Relaxed structures from a DFT study of SiH2Cl adsorbed on Si-terminated CoSi2(111) precovered with 1.3 iPr-amd per nm²

They can include metastable forms and reference structures, such as a clean host or a free molecule. Learned potentials proposed many of the starting structures, and made any amorphous part.

A slab (C16ClCo48H36N4Si97), relaxed in rev-vdW-DF2 with the first 72 atoms held:
202
Lattice="13.1029 0 0 -6.5515 11.3475 0 0 0 27.5" pbc="T T F"
Si 4.368 0 6
Si 10.919 0 6
Si 1.092 1.891 6
Si 7.643 1.891 6
Si -2.184 3.783 6
Si 4.368 3.783 6
Si 1.092 5.674 6
Si 7.643 5.674 6
Si -2.184 7.565 6
Si 4.368 7.565 6
Si -5.46 9.456 6
Si 1.092 9.456 6
Co 2.184 0 6.772
Co 8.735 0 6.772
Co -1.092 1.891 6.772
Co 5.46 1.891 6.772
Co 2.184 3.783 6.772
Co 8.735 3.783 6.772
Co -1.092 5.674 6.772
Co 5.459 5.674 6.772
Co -4.368 7.565 6.772
Co 2.184 7.565 6.772
Co -1.092 9.456 6.772
Co 5.459 9.456 6.772
Si 0 0 7.544
Si 6.551 0 7.544
Si 3.276 1.891 7.544
Si 9.827 1.891 7.544
Si 0 3.783 7.544
Si 6.551 3.783 7.544
Si -3.276 5.674 7.544
Si 3.276 5.674 7.544
Si 0 7.565 7.544
Si 6.551 7.565 7.544
Si -3.276 9.456 7.544
Si 3.276 9.456 7.544
Si 2.184 0 9.088
Si 8.735 0 9.088
Si -1.092 1.891 9.088
Si 5.46 1.891 9.088
Si 2.184 3.783 9.088
Si 8.735 3.783 9.088
Si -1.092 5.674 9.088
Si 5.459 5.674 9.088
Si -4.368 7.565 9.088
Si 2.184 7.565 9.088
Si -1.092 9.456 9.088
Si 5.459 9.456 9.088
Co 0 0 9.861
Co 6.551 0 9.861
Co 3.276 1.891 9.861
Co 9.827 1.891 9.861
Co 0 3.783 9.861
Co 6.551 3.783 9.861
Co -3.276 5.674 9.861
Co 3.276 5.674 9.861
Co 0 7.565 9.861
Co 6.551 7.565 9.861
Co -3.276 9.456 9.861
Co 3.276 9.456 9.861
Si 4.368 0 10.633
Si 10.919 0 10.633
Si 1.092 1.891 10.633
Si 7.643 1.891 10.633
Si -2.184 3.783 10.633
Si 4.368 3.783 10.633
Si 1.092 5.674 10.633
Si 7.643 5.674 10.633
Si -2.184 7.565 10.633
Si 4.368 7.565 10.633
Si -5.46 9.456 10.633
Si 1.092 9.456 10.633
Si 0.005 0.006 12.189
Si 3.27 1.903 12.177
Si 9.83 1.888 12.178
Si 0.005 3.789 12.182
Si 6.549 3.79 12.191
Si 3.272 5.667 12.181
Si 9.818 5.687 12.177
Si -0.005 7.565 12.192
Si 6.56 7.568 12.179
Si -3.283 9.455 12.181
Si 3.279 9.455 12.178
Si 0.006 11.345 12.179
Co 4.363 0.007 12.913
Co 7.654 1.88 12.943
Co -2.188 3.792 12.912
Co 4.374 7.559 12.912
Co -5.454 9.458 12.95
Co 1.105 9.459 12.943
Co 4.363 11.343 12.943
Co 1.098 1.91 12.951
Co 4.351 3.788 12.97
Co 1.094 5.667 12.952
Co 7.645 5.696 12.969
Co -2.202 7.571 12.953
Si 2.187 0.014 13.71
Si -1.094 1.893 13.685
Si 5.461 1.897 13.677
Si 8.73 3.791 13.678
Si -1.101 5.679 13.703
Si 5.461 5.673 13.721
Si 2.189 7.556 13.707
Si -1.086 9.46 13.683
Si 5.466 9.45 13.711
Si 2.179 3.788 13.784
Si -4.37 7.578 13.782
Si 2.189 11.339 13.754
Si 4.382 0.006 15.196
Si 7.671 1.851 15.249
Si 10.904 3.777 15.192
Si 4.367 7.558 15.182
Si 1.096 1.907 15.263
Si 4.335 3.778 15.287
Si 1.081 5.668 15.257
Si 7.651 5.706 15.287
Si -2.209 7.572 15.267
Si 1.131 9.44 15.253
Si -5.46 9.471 15.252
Si 4.357 11.305 15.25
Co 2.201 0.028 16.023
Co 5.479 1.869 15.958
Co 11.989 1.856 15.98
Co 8.742 3.769 15.962
Co -1.129 5.674 16.009
Co 5.451 5.665 16.043
Co 2.198 7.524 16.02
Co 5.476 9.42 16.026
Co -1.054 9.454 15.978
Co 2.139 3.785 16.172
Co -4.369 7.623 16.169
Co 2.205 11.303 16.188
Si 9.845 1.931 16.647
Si -0.122 3.757 16.585
Si 6.562 3.768 16.614
Si -3.188 9.548 16.601
Si -0.029 11.342 16.649
Si 0.003 0 16.652
Si 3.291 1.886 16.732
Si 9.818 5.68 16.716
Si -0.004 7.559 16.654
Si 3.321 9.363 16.679
Si 3.333 5.722 16.765
Si 6.472 7.524 16.752
N 2.653 4.519 18.059
N 7.842 7.556 18.076
H 0.805 5.439 18.224
H -5.25 9.618 18.174
N 3.65 2.439 18.51
N 9.226 5.706 18.513
Si 2.389 11.339 18.473
H -2.4 4.311 18.749
H 4.2 0.485 18.771
C 3.537 3.706 18.818
C 8.188 6.428 18.856
C 7.833 8.82 18.934
C 1.535 5.051 18.954
H 3.785 11.275 19.039
H 0.704 3.028 19.093
H 8.306 1.157 19.158
H 6.269 1.996 19.168
H -3.096 8.697 19.174
H 5.661 8.803 19.248
H 2.498 6.979 19.343
C 4.195 1.382 19.418
H 8.443 3.236 19.416
C 9.971 4.788 19.427
Cl 1.42 9.776 19.614
C 0.889 3.907 19.731
H 4.29 5.434 19.817
C -3.996 8.93 19.765
C 6.582 9.08 19.783
C 5.62 1.562 19.94
H 5.347 4.009 19.885
C 4.308 4.347 19.931
C 1.885 6.229 19.864
H -1.703 6.362 19.919
H 6.366 6.592 19.951
H 6.519 10.166 19.962
C 9.191 3.659 20.098
H -0.077 4.242 20.13
H 7.191 5.028 20.115
C 7.341 6.109 20.051
H 0.945 6.737 20.133
H -3.901 9.961 20.128
H 6.025 0.569 20.182
H 2.192 0.931 20.164
H 9.898 2.85 20.335
C -2.361 5.645 20.433
C 3.198 1.147 20.553
H 1.509 3.595 20.585
H -4.016 8.272 20.647
H 2.374 5.929 20.802
H 6.609 8.587 20.764
H 5.668 2.173 20.853
H 3.91 4.087 20.926
H 8.711 3.965 21.038
H 7.801 6.44 20.997
H -1.748 4.995 21.075
H -3.043 6.203 21.09
H 3.539 0.294 21.158
H 3.136 2.018 21.223

A slab (C16ClCo48H36N4Si97), relaxed in rev-vdW-DF2 with the first 72 atoms held:
202
Lattice="13.1029 0 0 -6.5515 11.3475 0 0 0 27.5" pbc="T T F"
Si 4.368 0 6
Si 10.919 0 6
Si 1.092 1.891 6
Si 7.643 1.891 6
Si -2.184 3.783 6
Si 4.368 3.783 6
Si 1.092 5.674 6
Si 7.643 5.674 6
Si -2.184 7.565 6
Si 4.368 7.565 6
Si -5.46 9.456 6
Si 1.092 9.456 6
Co 2.184 0 6.772
Co 8.735 0 6.772
Co -1.092 1.891 6.772
Co 5.46 1.891 6.772
Co 2.184 3.783 6.772
Co 8.735 3.783 6.772
Co -1.092 5.674 6.772
Co 5.459 5.674 6.772
Co -4.368 7.565 6.772
Co 2.184 7.565 6.772
Co -1.092 9.456 6.772
Co 5.459 9.456 6.772
Si 0 0 7.544
Si 6.551 0 7.544
Si 3.276 1.891 7.544
Si 9.827 1.891 7.544
Si 0 3.783 7.544
Si 6.551 3.783 7.544
Si -3.276 5.674 7.544
Si 3.276 5.674 7.544
Si 0 7.565 7.544
Si 6.551 7.565 7.544
Si -3.276 9.456 7.544
Si 3.276 9.456 7.544
Si 2.184 0 9.088
Si 8.735 0 9.088
Si -1.092 1.891 9.088
Si 5.46 1.891 9.088
Si 2.184 3.783 9.088
Si 8.735 3.783 9.088
Si -1.092 5.674 9.088
Si 5.459 5.674 9.088
Si -4.368 7.565 9.088
Si 2.184 7.565 9.088
Si -1.092 9.456 9.088
Si 5.459 9.456 9.088
Co 0 0 9.861
Co 6.551 0 9.861
Co 3.276 1.891 9.861
Co 9.827 1.891 9.861
Co 0 3.783 9.861
Co 6.551 3.783 9.861
Co -3.276 5.674 9.861
Co 3.276 5.674 9.861
Co 0 7.565 9.861
Co 6.551 7.565 9.861
Co -3.276 9.456 9.861
Co 3.276 9.456 9.861
Si 4.368 0 10.633
Si 10.919 0 10.633
Si 1.092 1.891 10.633
Si 7.643 1.891 10.633
Si -2.184 3.783 10.633
Si 4.368 3.783 10.633
Si 1.092 5.674 10.633
Si 7.643 5.674 10.633
Si -2.184 7.565 10.633
Si 4.368 7.565 10.633
Si -5.46 9.456 10.633
Si 1.092 9.456 10.633
Si 3.272 1.901 12.181
Si 9.824 1.885 12.175
Si 0.012 3.784 12.18
Si 6.542 3.79 12.191
Si -3.281 5.685 12.18
Si 3.278 5.669 12.181
Si 0.003 7.57 12.19
Si 6.562 7.566 12.181
Si -3.281 9.457 12.181
Si 3.274 9.453 12.18
Si -6.54 11.343 12.191
Si -0.002 11.345 12.18
Co 4.358 0.006 12.918
Co 7.644 1.881 12.938
Co -2.184 3.782 12.898
Co 1.103 5.669 12.946
Co -2.193 7.573 12.946
Co 4.378 7.559 12.918
Co 1.097 9.466 12.949
Co 4.359 11.343 12.938
Co 1.105 1.903 12.954
Co 4.351 3.79 12.975
Co 7.648 5.691 12.954
Co -5.444 9.446 12.975
Si 2.186 0.01 13.731
Si -1.087 1.887 13.675
Si 5.455 1.898 13.694
Si 8.729 3.784 13.676
Si -1.091 5.675 13.678
Si 5.467 5.681 13.73
Si 2.192 7.566 13.706
Si -1.096 9.464 13.706
Si 5.468 9.455 13.694
Si 2.18 3.785 13.787
Si -4.364 7.563 13.787
Si 2.183 11.346 13.754
Si 4.37 0.023 15.204
Si 7.636 1.856 15.242
Si 10.908 3.764 15.16
Si 1.106 5.68 15.246
Si -2.185 7.581 15.246
Si 4.386 7.577 15.203
Si 4.341 11.323 15.242
Si 1.112 1.899 15.273
Si 4.333 3.795 15.296
Si 7.64 5.695 15.273
Si -5.431 9.433 15.296
Si 1.1 9.47 15.261
Co 5.455 1.887 15.982
Co 11.995 1.859 15.968
Co 8.715 3.753 15.969
Co -1.094 5.67 15.969
Co 2.2 7.556 16.018
Co 5.459 9.45 15.982
Co -1.108 9.466 16.018
Co 2.203 0.004 16.053
Co 5.454 5.692 16.052
Co 2.136 3.8 16.177
Co -4.329 7.533 16.177
Co 2.177 11.334 16.187
Si 9.859 1.947 16.63
Si -0.119 3.75 16.58
Si 6.546 3.787 16.647
Si 9.858 5.554 16.581
Si 0.005 7.574 16.615
Si -6.546 11.345 16.647
Si 6.495 0.004 16.672
Si 3.308 9.408 16.67
Si 3.267 1.891 16.769
Si 3.331 5.741 16.756
Si 6.556 7.556 16.768
Si -3.245 9.538 16.756
N 2.619 4.567 18.058
N -3.906 8.334 18.058
H 0.797 5.542 18.179
H -2.147 7.251 18.18
Si 8.86 0.209 18.464
N 3.586 2.483 18.553
N 6.909 8.122 18.554
C 3.489 3.758 18.834
C 8.059 8.682 18.833
H 4.085 0.534 18.896
C 1.507 5.155 18.929
H 4.975 7.567 18.901
C -2.839 7.668 18.93
H 10.237 0.235 19.059
H 8.199 1.417 19.061
H 0.588 3.177 19.137
H 9.017 5.877 19.134
H 6.199 2.009 19.202
H 5.183 10.139 19.199
H 2.505 7.077 19.262
H -1.681 9.496 19.266
C 4.114 1.457 19.505
C 5.758 8.062 19.506
C 0.804 4.072 19.742
C -3.423 6.514 19.741
Cl 1.407 10.003 19.683
H 5.35 4.146 19.783
H 4.21 5.501 19.811
C 1.884 6.35 19.808
C -1.999 8.595 19.811
H -3.902 10.187 19.804
H -5.646 10.488 19.78
C 4.294 4.42 19.908
C -4.877 9.714 19.904
C 5.548 1.627 19.999
C 5.18 9.387 19.996
H -0.157 4.464 20.109
H -2.601 5.88 20.108
H 0.954 6.88 20.069
H -1.075 8.057 20.078
H 5.938 0.64 20.288
H 2.102 1.164 20.309
H 6.521 6.18 20.318
H 4.131 9.226 20.285
H 1.399 3.768 20.618
H 9.117 6.875 20.616
C 3.13 1.307 20.668
C 6.127 7.142 20.673
H 2.371 6.064 20.751
H -2.495 8.874 20.752
H 5.621 2.284 20.876
H 3.984 4.127 20.924
H -4.971 9.3 20.922
H 5.709 9.784 20.874
H 3.422 0.441 21.28
H 3.151 2.19 21.323
H 5.233 6.96 21.288
H 6.88 7.608 21.325

A slab (C16ClCo48H36N4Si97), relaxed in rev-vdW-DF2 with the first 72 atoms held:
202
Lattice="13.1029 0 0 -6.5515 11.3475 0 0 0 27.5" pbc="T T F"
Si 4.368 0 6
Si 10.919 0 6
Si 1.092 1.891 6
Si 7.643 1.891 6
Si -2.184 3.783 6
Si 4.368 3.783 6
Si 1.092 5.674 6
Si 7.643 5.674 6
Si -2.184 7.565 6
Si 4.368 7.565 6
Si -5.46 9.456 6
Si 1.092 9.456 6
Co 2.184 0 6.772
Co 8.735 0 6.772
Co -1.092 1.891 6.772
Co 5.46 1.891 6.772
Co 2.184 3.783 6.772
Co 8.735 3.783 6.772
Co -1.092 5.674 6.772
Co 5.459 5.674 6.772
Co -4.368 7.565 6.772
Co 2.184 7.565 6.772
Co -1.092 9.456 6.772
Co 5.459 9.456 6.772
Si 0 0 7.544
Si 6.551 0 7.544
Si 3.276 1.891 7.544
Si 9.827 1.891 7.544
Si 0 3.783 7.544
Si 6.551 3.783 7.544
Si -3.276 5.674 7.544
Si 3.276 5.674 7.544
Si 0 7.565 7.544
Si 6.551 7.565 7.544
Si -3.276 9.456 7.544
Si 3.276 9.456 7.544
Si 2.184 0 9.088
Si 8.735 0 9.088
Si -1.092 1.891 9.088
Si 5.46 1.891 9.088
Si 2.184 3.783 9.088
Si 8.735 3.783 9.088
Si -1.092 5.674 9.088
Si 5.459 5.674 9.088
Si -4.368 7.565 9.088
Si 2.184 7.565 9.088
Si -1.092 9.456 9.088
Si 5.459 9.456 9.088
Co 0 0 9.861
Co 6.551 0 9.861
Co 3.276 1.891 9.861
Co 9.827 1.891 9.861
Co 0 3.783 9.861
Co 6.551 3.783 9.861
Co -3.276 5.674 9.861
Co 3.276 5.674 9.861
Co 0 7.565 9.861
Co 6.551 7.565 9.861
Co -3.276 9.456 9.861
Co 3.276 9.456 9.861
Si 4.368 0 10.633
Si 10.919 0 10.633
Si 1.092 1.891 10.633
Si 7.643 1.891 10.633
Si -2.184 3.783 10.633
Si 4.368 3.783 10.633
Si 1.092 5.674 10.633
Si 7.643 5.674 10.633
Si -2.184 7.565 10.633
Si 4.368 7.565 10.633
Si -5.46 9.456 10.633
Si 1.092 9.456 10.633
Si 0.006 0.007 12.191
Si 6.554 0 12.179
Si 3.268 1.906 12.178
Si 9.828 1.888 12.179
Si 0.005 3.787 12.182
Si 6.544 3.79 12.192
Si 3.274 5.668 12.181
Si 9.819 5.682 12.176
Si -0.004 7.56 12.191
Si 6.562 7.567 12.18
Si -3.285 9.454 12.182
Si 3.283 9.457 12.176
Co 4.358 0.011 12.908
Co 7.648 1.882 12.941
Co -2.186 3.79 12.915
Co -2.202 7.564 12.947
Co 4.378 7.562 12.913
Co 1.106 9.459 12.933
Co 4.365 11.345 12.944
Co 1.099 1.911 12.958
Co 4.348 3.789 12.976
Co 1.094 5.664 12.954
Co 7.646 5.693 12.965
Co -5.456 9.457 12.954
Si 2.183 0.014 13.713
Si -1.092 1.892 13.691
Si 5.455 1.898 13.687
Si 8.73 3.788 13.677
Si -1.101 5.676 13.709
Si 5.462 5.674 13.72
Si 2.191 7.557 13.696
Si -1.089 9.46 13.664
Si 5.466 9.454 13.718
Si 2.188 11.342 13.746
Si 2.178 3.787 13.796
Si -4.371 7.573 13.781
Si 4.37 0.008 15.189
Si 7.655 1.859 15.244
Si 10.907 3.775 15.198
Si 4.37 7.566 15.183
Si 1.133 9.438 15.237
Si 1.107 1.911 15.278
Si 4.33 3.777 15.3
Si 1.082 5.67 15.258
Si 7.655 5.698 15.284
Si -2.208 7.561 15.26
Si -5.46 9.463 15.259
Si 4.353 11.308 15.253
Co -1.059 9.451 15.946
Co 2.199 0.022 16.027
Co 5.457 1.871 15.977
Co 11.993 1.855 15.986
Co 8.739 3.76 15.96
Co -1.123 5.67 16.02
Co 5.464 5.67 16.037
Co 2.201 7.532 16.003
Co 5.474 9.425 16.041
Co 2.14 3.791 16.193
Co -4.363 7.604 16.166
Co 2.195 11.307 16.173
Si 9.845 1.925 16.643
Si -0.12 3.752 16.606
Si 6.553 3.761 16.629
Si -0.005 7.572 16.639
Si -3.189 9.534 16.584
Si -0.033 11.334 16.595
Si 0.002 -0.001 16.656
Si 3.346 5.731 16.734
Si 9.824 5.665 16.726
Si 3.314 9.374 16.688
Si 3.279 1.872 16.805
Si 6.474 7.533 16.76
N 2.647 4.591 18.06
N 7.846 7.528 18.065
H 0.855 5.62 18.176
H -5.122 9.589 18.227
Si 8.768 0.053 18.459
N 9.191 5.653 18.514
N 3.474 2.459 18.631
H -2.013 11.172 18.688
H 10.629 4.221 18.777
C 8.144 6.372 18.829
C 3.448 3.749 18.864
C 1.563 5.232 18.928
H 7.978 1.186 19.046
C 7.925 8.766 18.96
H 10.114 0.105 19.137
H -3.016 8.476 19.144
H 0.546 3.31 19.182
H 2.651 7.111 19.214
H 2.006 0.329 19.311
H 5.78 0.964 19.273
H 8.3 3.191 19.303
H 5.763 8.864 19.301
C 9.873 4.692 19.433
C 4.816 0.497 19.514
Cl 1.294 9.805 19.58
H 4.441 5.409 19.742
C 3.749 1.54 19.778
C 0.837 4.194 19.772
C 1.995 6.429 19.774
C -3.884 8.74 19.77
C 6.703 9.062 19.837
H 6.998 4.964 19.931
H 6.313 6.601 19.898
C 9.031 3.567 20.029
C 4.232 4.363 19.987
C 7.24 6.03 19.974
H 1.091 7.008 20.019
H 5.184 3.827 20.108
H -1.818 6.232 20.076
H 6.707 10.139 20.071
C 2.398 0.919 20.153
H -0.076 4.649 20.171
H -3.697 9.729 20.2
H 9.701 2.728 20.27
H 1.658 1.688 20.404
H -1.597 11.229 20.416
C -2.497 5.486 20.515
H 4.08 2.157 20.625
H 1.442 3.866 20.632
H -3.942 8.028 20.605
H 2.47 6.148 20.724
H 6.71 8.521 20.794
H 2.527 0.268 21.029
H 8.52 3.86 20.956
H 3.7 4.336 20.952
H 7.702 6.232 20.954
H -1.915 4.791 21.137
H -3.203 6.003 21.182

A slab (C16ClCo48H36N4Si97), relaxed in rev-vdW-DF2 with the first 72 atoms held:
202
Lattice="13.1029 0 0 -6.5515 11.3475 0 0 0 27.5" pbc="T T F"
Si 4.368 0 6
Si 10.919 0 6
Si 1.092 1.891 6
Si 7.643 1.891 6
Si -2.184 3.783 6
Si 4.368 3.783 6
Si 1.092 5.674 6
Si 7.643 5.674 6
Si -2.184 7.565 6
Si 4.368 7.565 6
Si -5.46 9.456 6
Si 1.092 9.456 6
Co 2.184 0 6.772
Co 8.735 0 6.772
Co -1.092 1.891 6.772
Co 5.46 1.891 6.772
Co 2.184 3.783 6.772
Co 8.735 3.783 6.772
Co -1.092 5.674 6.772
Co 5.459 5.674 6.772
Co -4.368 7.565 6.772
Co 2.184 7.565 6.772
Co -1.092 9.456 6.772
Co 5.459 9.456 6.772
Si 0 0 7.544
Si 6.551 0 7.544
Si 3.276 1.891 7.544
Si 9.827 1.891 7.544
Si 0 3.783 7.544
Si 6.551 3.783 7.544
Si -3.276 5.674 7.544
Si 3.276 5.674 7.544
Si 0 7.565 7.544
Si 6.551 7.565 7.544
Si -3.276 9.456 7.544
Si 3.276 9.456 7.544
Si 2.184 0 9.088
Si 8.735 0 9.088
Si -1.092 1.891 9.088
Si 5.46 1.891 9.088
Si 2.184 3.783 9.088
Si 8.735 3.783 9.088
Si -1.092 5.674 9.088
Si 5.459 5.674 9.088
Si -4.368 7.565 9.088
Si 2.184 7.565 9.088
Si -1.092 9.456 9.088
Si 5.459 9.456 9.088
Co 0 0 9.861
Co 6.551 0 9.861
Co 3.276 1.891 9.861
Co 9.827 1.891 9.861
Co 0 3.783 9.861
Co 6.551 3.783 9.861
Co -3.276 5.674 9.861
Co 3.276 5.674 9.861
Co 0 7.565 9.861
Co 6.551 7.565 9.861
Co -3.276 9.456 9.861
Co 3.276 9.456 9.861
Si 4.368 0 10.633
Si 10.919 0 10.633
Si 1.092 1.891 10.633
Si 7.643 1.891 10.633
Si -2.184 3.783 10.633
Si 4.368 3.783 10.633
Si 1.092 5.674 10.633
Si 7.643 5.674 10.633
Si -2.184 7.565 10.633
Si 4.368 7.565 10.633
Si -5.46 9.456 10.633
Si 1.092 9.456 10.633
Si 6.553 0.014 12.179
Si 13.093 0.002 12.182
Si 3.276 1.891 12.18
Si 9.816 1.915 12.19
Si -0.011 3.795 12.177
Si 6.554 3.76 12.185
Si 3.27 5.65 12.188
Si -3.265 5.682 12.18
Si 0.007 7.577 12.184
Si 6.562 7.564 12.177
Si -3.262 9.465 12.187
Si 3.286 9.463 12.176
Co 4.377 0.017 12.949
Co 10.906 0.014 12.94
Co 1.086 1.9 12.919
Co 7.652 5.662 12.918
Co -2.171 7.567 12.949
Co 4.374 7.558 12.909
Co -5.451 9.459 12.924
Co 1.108 9.479 12.926
Co 7.635 1.881 12.987
Co -2.185 3.811 12.971
Co 4.371 3.754 12.97
Co 1.073 5.677 12.95
Si 2.182 0.01 13.698
Si -1.101 1.906 13.69
Si 2.17 3.783 13.711
Si 8.726 3.784 13.732
Si 5.461 5.66 13.661
Si -4.363 7.562 13.7
Si 2.19 7.565 13.671
Si -1.079 9.467 13.696
Si 5.465 9.46 13.691
Si 8.744 0.01 13.756
Si 5.463 1.884 13.802
Si -1.091 5.688 13.781
Si 4.348 0.005 15.247
Si 10.927 -0.001 15.241
Si 1.054 1.892 15.213
Si 7.614 5.675 15.213
Si -2.2 7.57 15.247
Si 4.4 7.55 15.199
Si -5.454 9.456 15.229
Si 1.137 9.472 15.211
Si 7.628 1.875 15.31
Si 4.366 3.743 15.286
Si -2.183 3.834 15.28
Si 1.062 5.666 15.268
Co 5.456 5.664 15.938
Co 2.184 0.022 16.008
Co 12.003 1.901 15.979
Co 2.157 3.777 16.021
Co 8.706 3.785 16.048
Co 8.737 7.546 16.012
Co 2.211 7.564 15.96
Co -1.081 9.462 15.993
Co 5.47 9.458 15.998
Co 5.462 1.832 16.209
Co -1.099 5.731 16.172
Co 2.218 11.325 16.187
Si 0.004 0.006 16.649
Si 9.85 1.945 16.645
Si 3.268 5.677 16.622
Si 0.086 7.644 16.587
Si 6.549 7.559 16.647
Si 3.329 9.377 16.644
Si -3.292 9.46 16.637
Si 0.038 11.264 16.64
Si 3.178 1.927 16.714
Si 9.729 5.651 16.736
Si 0.004 3.802 16.756
Si 6.534 3.782 16.753
N 4.481 1.939 18.079
N -2.026 5.672 18.054
H -2 7.738 18.185
H -1.987 11.227 18.292
N 5.795 3.853 18.509
Si 2.516 11.322 18.462
N -0.638 3.84 18.553
C 4.745 3.128 18.808
C -1.728 4.515 18.825
H 7.207 5.298 18.799
H 0.926 2.595 18.932
C -2.012 6.926 18.931
H 3.936 11.21 18.922
C 4.421 0.713 19.001
H 4.897 6.441 18.976
H 2.228 0.626 19.057
H 11.923 1.186 19.128
H 8.515 1.159 19.223
H 0.16 6.797 19.174
H 8.922 6.976 19.228
C 6.382 4.891 19.415
H 6.526 0.969 19.504
C 0.052 2.932 19.521
H 3.394 4.553 19.6
Cl 1.662 9.724 19.632
C 3.091 0.448 19.716
H 10.146 3.026 19.716
H 9.476 4.663 19.773
C 5.505 6.081 19.817
C -0.742 7.021 19.766
C -3.255 7.158 19.795
H 2.91 2.872 19.855
C 3.762 3.548 19.854
C 10.395 4.087 19.873
C 5.575 0.715 19.99
C -0.689 1.679 19.974
H -3.489 10.726 19.98
H 6.171 6.906 20.114
H -0.635 8.048 20.144
H -3.264 8.222 20.084
H 7.624 3.348 20.335
H 0.048 0.975 20.39
H 1.126 4.631 20.385
H -0.864 11.06 20.427
C 6.994 4.197 20.635
H -0.772 6.342 20.633
H 2.984 1.016 20.653
C 0.556 3.752 20.711
H 4.852 5.861 20.672
H -3.255 6.568 20.723
H 5.404 1.425 20.815
H 11.669 1.877 20.757
H 4.192 3.587 20.867
H -2.325 4.199 20.9
H 7.608 4.919 21.195
H 1.203 3.12 21.338
H 6.221 3.826 21.323
H -0.274 4.091 21.346
